First-principles data

Crystal  Symmetry  Functional  Result
Hf2Ni2Ir4B  I4/mmm  r2SCAN  magnetic moment per atom 0.00 μB per atom
Sr2MgGa  Fm-3m  r2SCAN  nearest-neighbour bond length d(Sr–Ga) 3.47 angstrom; nearest-neighbour bond length d(Sr–Mg) 3.47 angstrom
MnPd2Cu5  Pbam  r2SCAN  maximum sphere-projected spin moment 4.03 μB; splitting between spin-up and spin-down bands averaged over the top 1 eV of filled states 0.037 eV; splitting between spin-up and spin-down bands averaged over the bottom 1 eV of empty states 0.077 eV; energy by which the best altermagnetic configuration is favored over the best non-altermagnetic one 13 meV per magnetic atom
Li2PtAl2  R-3m  r2SCAN  ρλ along the worst axis 16.8 ×10⁻¹⁶ Ω m²
K2Hg3Si2S8  C2  r2SCAN+rVV10  theoretical E_g (direct) 2.40 eV; theoretical E_g (with SOC) 1.81 eV
Pb6B10O21  P-1  r2SCAN  2p orbital population per O atom (occupied states) 4.9; mean energy of the filled oxygen 2p states measured from the valence band edge -3.53 eV
Ir2InSi  P2/m  r2SCAN  CIELAB lightness L* 72; CIELAB a* (+ red, − green) -1; b* (CIELAB color) -1; chroma in the CIE L*a*b* colour space 1
Ni8ZnGe2  C2/m  r2SCAN  nearest-neighbour bond length d(Ni–Ge) 2.31 angstrom; nearest-neighbour bond length d(Ni–Zn) 2.43 angstrom
TiAu3Zn  C2/m  r2SCAN  titanium electric field gradient (V_zz) 0.63 ×10²¹ V/m²; asymmetry parameter η of the Ti EFG tensor 0.27; magnitude of e²qQ/h at the Ti site 3.74 MHz; maximum titanium nuclear quadrupole resonance (NQR) frequency 0.796 MHz; zinc electric field gradient (V_zz) 2.00 ×10²¹ V/m²; asymmetry parameter η of the Zn EFG tensor 0.29
RhPtGa4  I41/amd  r2SCAN  intensity reflection coefficient at 450 nm 41 %; intensity reflection coefficient at 550 nm 63 %; intensity reflection coefficient at 633 nm 83 %; intensity reflection coefficient at 650 nm 84 %
YMgRh4Ga2  P4/mmm  r2SCAN  yttrium electric field gradient (V_zz) 0.91 ×10²¹ V/m²; asymmetry parameter η of the Y EFG tensor 0.00; magnesium electric field gradient (V_zz) 0.12 ×10²¹ V/m²; asymmetry parameter η of the Mg EFG tensor 0.00; magnitude of e²qQ/h at the Mg site 0.572 MHz; maximum magnesium nuclear quadrupole resonance (NQR) frequency 0.172 MHz
PbAl2I2Br6  C2/m  r2SCAN+rVV10  ΔE_f -1.08 eV/atom